First-principles data

Calculations on Ni<sub>2</sub>PtCo<sub>3</sub>Fe<sub>2</sub> in Pmm2 with MACE-MPA-0 (machine-learned potential) yield a bulk modulus B of 198 GPa.

With PET-OMat-S (machine-learned potential), we obtain for HfAg<sub>2</sub>Cs<sub>2</sub>Se<sub>4</sub> in C222 a bulk modulus B of 19 GPa.

With GGA-PBEsol, we obtain for TaRu3 in Pm-3m a bulk modulus B of 303 GPa.

With PET-OMAD-S+D3(BJ) (machine-learned potential), we obtain for In4PAs3 in Amm2 a bulk modulus B of 62 GPa.